Formula & Space group & Case & Method & Remark & Result \\
\hline
Ti3CrCo4GeSi3 & Pm & - & r2SCAN meta-GGA & - & net magnetization 0.0 μB per atom \\
calcium metasilicate (CaSiO3) & C2/c & - & HSE06 hybrid DFT & - & calculated lowest direct bandgap 6.59 eV \\
Zn3RhAs3 & R-3 & - & r2SCAN+rVV10 & - & ρ 7.52 g/cm³; energy relative to the most stable decomposition products 327 meV atom⁻¹; atomization energy per atom 2.89 eV atom⁻¹; electronic DOS g(EF) 0.38 per eV per atom \\
Hg2La & P6/mmm & - & r2SCAN meta-GGA & - & elastic shear modulus 25 GPa; E 66 GPa \\
Ga3V4Nb & Im-3m & - & r2SCAN, from the elastic constants & - & longitudinal sound velocity vl (polycrystalline average) 5.30 km/s; polycrystalline shear wave velocity vs 2.64 km/s; elastic Debye temperature 321 K \\
Sn2SbO6 & P42/mnm & - & r2SCAN+rVV10 & - & formation energy per atom -1.7 eV atom⁻¹ \\
(1 1 0) SnHg2Sc surface & I4/mmm & - & r2SCAN+rVV10 & perhaps lowered by a distortion & γ_surf 0.8 J/m^2 \\
P3N5 & P21/c & (30-2) surface & r2SCAN meta-GGA & - & γ_surf 1.0 J/m^2 \\
Be2PCl & I-42d & - & diffusion Monte Carlo on cohesion (with LDA's fixed nodes) & - & diffusion Monte Carlo cohesive energy 3.54 eV atom⁻¹ \\
Mn2HfMg & P1 & - & r2SCAN meta-GGA & - & formation energy per atom -0.1 eV atom⁻¹ \\
Ge2WO5 & P21/c & - & r2SCAN meta-GGA & - & formation energy per atom -1.6 eV atom⁻¹ \\
molybdenum monosulfide (MoS) & P63/m & - & r2SCAN+rVV10 & - & ρ 5.22 g/cm³; energy relative to the most stable decomposition products 158 meV atom⁻¹; atomization energy per atom 5.13 eV atom⁻¹; electronic DOS g(EF) 0.45 per eV per atom \\
(1 1 0) RhSc2Sb surface & Fm-3m & - & r2SCAN meta-GGA & - & γ_surf 0.5 J/m^2 \\
Be27Fe6B4 & R-3m & - & r2SCAN meta-GGA & the magnetic order is undecided & largest atomic magnetic moment 2.45 μB; magnetic polarization J 0.29 T; Fermi-level spin polarization magnitude 45 %; lowest energy among non-FM spin configurations, referenced to FM 0.0 meV per magnetic atom \\
InGe3N5 & Cc & - & r2SCAN meta-GGA & - & calculated lowest direct bandgap 1.79 eV \\
NiZnLa2S6 & P1 & - & r2SCAN+rVV10 & - & formation energy per atom -1.5 eV atom⁻¹ \\